Calculated properties

Measurements on PbSnS2 (Pnma) find an optical gap of 1.05 eV. According to DFT-HSE06, PbSnS2 [R-3m] has a calculated widest gap near the Fermi level of 0.204 eV and a calculated gap between filled and empty levels of 0.204 eV. According to DFT-HSE06, a neutral O vacancy defect (Vac_O) (site 3 of 3) in hexagonal lithium manganese borate (36 atoms per supercell) (remark: not the ground state) has a calculated widest gap near the Fermi level of 3.108 eV, a calculated gap between filled and empty levels of 3.108 eV, a net spin moment of the cell of 30 μB and a largest spin moment on one atom of 4.439 μB.